PBEsol run on TiGeO4 [#14] finished: m_e* = 1.21 m_e
r²SCAN run on SrV2MoO8 [#12], -2.25% (010) biaxial strain, out-of-plane dimension fixed finished: calculated energy gap = 0.0 eV
MACE-MPA-0 (machine-learned potential) run on MgSc2N [#194], (0001) plane strained biaxially by +3% finished: volume = 19 Å^3/atom
PBEsol run on CaB2S4 [#66] (remark: without LO-TO splitting) finished: highest optical phonon frequency at Γ = 799 1/cm
TASK run on Cl [#14] finished: calculated smallest direct gap = 2.879 eV
PET-OMAD-S (machine-learned potential) run on Zr3GeAs [Cmcm] finished: Hill shear modulus = 37.28 GPa, polycrystalline Young's modulus (Hill) = 101.0 GPa, Poisson's ratio ν_H in the Hill approximation = 0.354, isotropic aggregate V_P = 4.930 km s⁻¹, S-wave velocity of the polycrystalline material = 2.344 km s⁻¹, Debye temperature Θ_D from the average sound velocity = 286.3 K
PBEsol run on Ba5Ga [P4/mmm] finished: volume = 49 Å^3/atom
HSE06+D3(BJ) run on C10H10Br4N2Zn [#14] finished: calculated energy gap = 2.8 eV
LDA run on Pt5SSe4Te5 [#156] (remark: doubtful: it includes the strain energy of another functional's geometry) finished: enthalpy of formation = -0.3 eV atom⁻¹
PET-MAD-S 1.6 (machine-learned potential) run on Fr3NaBrCl3 [Amm2] finished: enthalpy of formation = -2.0 eV atom⁻¹
HSE06 run on Ba2Cu2Cd2Te5 [#1] finished: volume = 32 Å^3/atom
PET-OMAD-S (machine-learned potential) run on Sc5In4Tl [#123] finished: compression modulus = 69 GPa